Calculated properties

According to r2SCAN+rVV10, the band of the antisymmetric C-H stretch of CH3 bonded to Ga (2 modes per cell) at the reacting site after the step GaMe3 → GaMe2* + Me* on bare molybdenum (110) substrate (1.1 nm² per periodic cell) (remark: such values missed their lab check in r2SCAN+rVV10; the product may have lower forms) has a harmonic wavenumber (intensity-weighted mean) of 3125 cm-1, an anharmonic wavenumber (Morse estimate) of 2996 cm-1 and a harmonic wavenumber with D in place of H of 2314 cm-1.
At the r2SCAN+rVV10 level, the band of the O-H stretch of weakly hydrogen-bonded OH bonded to Si (the 2nd highest in wavenumber of 3 such; 2 modes per cell) at the reacting site after the step O-H* + HfCp2Cl2 → O-Hf(C5H5)2Cl* + HCl on α-cristobalite SiO2(101) with 4.9 single silanols per nm² (1.6 nm² cell) (remark: such values missed their lab check in r2SCAN+rVV10; the product may have lower forms) shows a harmonic wavenumber (intensity-weighted mean) of 3732 cm-1 and a harmonic wavenumber with D in place of H of 2719 cm-1.
At the r2SCAN+rVV10 level, a gain peak (mostly the antisymmetric deformation of CH3 bonded to C) in the infrared difference spectrum (after less before, reacting groups only, field normal to the surface, 20 cm-1 line width) of the step O-H* + ZnEt2 → O-ZnEt* + C2H6 on a-InGaZnO4 with 6.9 surface OH sites per nm² (1.2 nm² per periodic cell) (remark: such values missed their lab check in r2SCAN+rVV10; one small patch, and a learned potential made the glass; noisy force constants; the product may have lower forms) shows a harmonic wavenumber of 1483 cm-1.
According to rev-vdW-DF2, the band of the umbrella of CH3 bonded to Si (3 modes per cell) at the reacting site after the step S-H* + SiMe3(NMe2) → S-SiMe3* + HNMe2 on Ge(100)-(2×1) with 0.5 ML SH and 0.5 ML H (one of each on every dimer, SH all on one side of the row) (1.3 nm² per periodic cell) (remark: the product may have lower forms) has a harmonic wavenumber (intensity-weighted mean) of 1234 cm-1.